* monoclinic HfO2 (P21/c), F on O's site next to interstitial H, on the O site with 3 Hf neighbours at a mean 2.08 Å, net spin 0 μB at charge 0 and 1 μB at charge -1: r2SCAN + one-dimensional multiphonon theory with HSE06 coupling (remark: one charge is never the lowest (negative U); one charge would lose its carrier to a band; from an extrapolated curve; such values missed their lab check badly, and real capture can be far faster) σ$_n$(T = 300 K) for direct multiphonon capture of an electron at a defect of charge 0 8e-19 cm²
* alpha-GaN, oxygen interstitial, total magnetic moment 1 μB for q = +1 and 0 μB for q = 0: HISS + one-dimensional multiphonon theory with HSE06 coupling (remark: the same atoms are lower as another defect; from an extrapolated curve; such values missed their lab check badly, and real capture can be far faster) direct non-radiative multiphonon capture cross-section for holes at 300 K, defect initially in charge state 0 3.6e-15 cm²